{"compound": "Sc2PdAl3", "space_group": "R-3m", "method": "DFT (r2SCAN)", "electrons per atom (filled shells, Sc 3d)": 1.8, "band centre from the Fermi level (filled shells, Sc 3d) [eV]": -1.59, "electrons per atom (filled shells, Pd 4d)": 9.3, "band centre from the Fermi level (filled shells, Pd 4d) [eV]": -3.94, "electrons per atom (filled shells, Al 3p)": 2.5, "band centre from the Fermi level (filled shells, Al 3p) [eV]": -3.20}
{"compound": "tetragonal Ga2ZnRu4Sc", "space_group": "P4/mmm", "method": "DFT (r2SCAN)", "reflectance (450 nm) [%]": 48, "reflectance (550 nm) [%]": 39, "reflectance (633 nm) [%]": 45, "reflectance (650 nm) [%]": 47}
{"compound": "tetragonal Ag7Cu2", "space_group": "I4/mmm", "method": "DFT (r2SCAN)", "interband ε2 (3 eV)": 2.4, "interband ε2 (5 eV)": 3.9}
{"compound": "Ta", "space_group": "Pm-3n", "method": "DFT (r2SCAN)", "formation energy [eV/atom]": 0.02}
{"compound": "orthorhombic ordered Mg0.4Cd0.2Zn0.4Se", "space_group": "Imm2", "method": "r²SCAN+rVV10", "bulk modulus [GPa]": 57}
{"compound": "monoclinic Ag4Cu2Sr3", "space_group": "C2/m", "method": "DFT (r2SCAN)", "field gradient Vzz (Cu) [×10²¹ V/m²]": 4.11, "field gradient's asymmetry (Cu)": 0.03, "quadrupole coupling size (Cu) [MHz]": 21.9, "highest NQR line (Cu) [MHz]": 10.9}
{"compound": "monoclinic Cr3TlSe5", "space_group": "C2/m", "method": "DFT (r2SCAN)", "volume [Å³/atom]": 22.3}
{"compound": "Sr3CdIrO6", "space_group": "R-3c", "method": "DFT (r2SCAN)", "elastic constant (C11) [GPa]": 175, "elastic constant (C12) [GPa]": 88.2, "elastic constant (C13) [GPa]": 72.8, "elastic constant (C33) [GPa]": 230, "elastic constant (C44) [GPa]": 40.8, "elastic constant (C14) [GPa]": -3.8}
{"compound": "Sc8Ga2Sn", "space_group": "C2/m", "method": "DFT (r2SCAN)", "magnetisation [T]": 0.17, "spin polarisation at Fermi level [%]": 17}
{"compound": "monoclinic CoMn3Hf4", "space_group": "P2/m", "method": "DFT (r2SCAN)", "states at Fermi level with spin-orbit coupling [per eV per atom]": 0.73, "cohesive energy with spin-orbit coupling [eV/atom]": 4.91}
{"compound": "ScRh2Ga", "space_group": "P4/mmm", "method": "DFT (r2SCAN)", "wavelength (dip in reflectance) [nm]": 530, "reflectance (dip in reflectance) [%]": 48}
{"compound": "tetragonal Ru4CrTi5", "space_group": "P4/mmm", "system": "99Ru Mössbauer spectroscopy", "method": "DFT (r2SCAN)", "mean isomer shift against Ru metal [mm/s]": 0.04}
{"compound": "tetragonal Al2PtIrNi2Mn2", "space_group": "P-4m2", "system": "193Ir Mössbauer spectroscopy", "method": "DFT (r2SCAN)", "isomer shift against Ir metal (Ir) [mm/s]": 0.47}
{"compound": "Rb2Gd2Te3S", "space_group": "P3m1", "method": "r²SCAN+rVV10", "hole mass (in the ab plane) [m_e]": 0.45}
{"compound": "hexagonal CuPrSi", "space_group": "P63/mmc", "method": "DFT (r2SCAN)", "unscreened plasma energy of free electrons [eV]": 2.92, "least unscreened plasma energy over polarisations [eV]": 1.61, "lowest plasmon [eV]": 14.06, "plasmonic quality −ε1/ε2 at 633 nm": 0.13, "sunlight absorbed by an opaque piece [%]": 50, "daylight through a 10 nm film [%]": 50}
{"compound": "cubic HgLi6I8", "space_group": "Fm-3m", "method": "r²SCAN+SOC", "r2SCAN gap with the coupling [eV]": 1.24}
{"compound": "orthorhombic Sn7Mn2Sr3", "space_group": "Cmmm", "method": "DFT (r2SCAN)", "sizes of spin moments (with spin-orbit coupling, Mn) [μB]": 3.83}
{"compound": "monoclinic (H3O)Br·H2O", "space_group": "P21/c", "method": "r²SCAN+rVV10", "hole mass (at 2° from a) [m_e]": 1.0, "hole mass (at 2° from the normal to the ab plane) [m_e]": 12, "hole mass (along b) [m_e]": 25}
{"compound": "C7H12ClNO3S", "space_group": "P-1", "method": "r²SCAN+rVV10", "field gradient Vzz (N) [×10²¹ V/m²]": 3.44, "field gradient's asymmetry (N)": 0.36, "quadrupole coupling size (N) [MHz]": 1.70, "highest NQR line (N) [MHz]": 1.43, "field gradient Vzz (S) [×10²¹ V/m²]": 16.5, "field gradient's asymmetry (S)": 0.52}
{"compound": "orthorhombic Au3RhLa2", "space_group": "Pmm2", "method": "DFT (r2SCAN)", "colour CIELAB (L*)": 76, "colour CIELAB (a*)": -1, "colour CIELAB (b*)": 3, "colour CIELAB (C*)": 3}
{"compound": "orthorhombic HfGd2O5", "space_group": "Pnma", "method": "DFT (r2SCAN)", "bulk over shear modulus": 2.03, "longitudinal sound speed [km/s]": 5.15, "transverse sound speed [km/s]": 2.81, "mean sound speed [km/s]": 3.13, "Debye temperature [K]": 381, "minimum lattice thermal conductivity [W/(m K)]": 1.0}
{"compound": "Rb2PtF6", "space_group": "P-3m1", "method": "hybrid DFT (HSE06)", "calculated band gap [eV]": 4.93}
{"compound": "tetragonal In2MgSe4", "space_group": "P-42m", "method": "r²SCAN+rVV10", "volume [Å³/atom]": 28.1}
{"compound": "K3Zn2FeF9", "space_group": "C2/m", "method": "r²SCAN+U", "energy above hull [meV/atom]": 2, "density [g/cm³]": 3.90}
{"compound": "orthorhombic Co6Hf3P5", "space_group": "Pmmn", "method": "DFT (r2SCAN)", "magnetic moment [μB/atom]": 0.05}
{"compound": "monoclinic C6H8FeKN3O10", "space_group": "P2/c", "method": "r²SCAN+U+rVV10", "distance to the next valence band of its spin [eV]": 0.00}
{"compound": "hexagonal Ga4Cu6Y", "space_group": "P-6m2", "method": "DFT (r2SCAN)", "field gradient Vzz (Y) [×10²¹ V/m²]": -2.78, "field gradient's asymmetry (Y)": 0.00}
{"compound": "monoclinic AlBi3Sb2O11", "space_group": "Pc", "method": "r²SCAN shifted to the HSE06 gap", "refractive index at long wavelengths": 2.19, "electronic permittivity": 4.79, "refractive index at 589 nm": 2.25, "birefringence at long wavelengths": 0.008, "birefringence at 589 nm": 0.010, "Abbe number": 28}
{"compound": "rhombohedral AuPd3P8", "space_group": "R-3", "method": "DFT (r2SCAN)", "formation energy [eV/atom]": -0.32}
{"compound": "ZrTi5Ru4", "space_group": "P4/mmm", "system": "99Ru Mössbauer spectrum", "method": "DFT (r2SCAN)", "mean isomer shift against Ru metal [mm/s]": 0.03}
{"compound": "hexagonal InAgCa", "space_group": "P-62m", "method": "DFT (r2SCAN)", "colour CIELAB (L*)": 85, "colour CIELAB (a*)": 0.00, "colour CIELAB (b*)": 10, "colour CIELAB (C*)": 10}
{"compound": "tetragonal Al6VNb", "space_group": "P4/mmm", "method": "DFT (r2SCAN)", "shear modulus [GPa]": 113, "Young's modulus [GPa]": 264, "Poisson ratio": 0.17, "density [g/cm³]": 4.20, "hydrostatic bulk modulus [GPa]": 134, "universal anisotropy index": 0.22}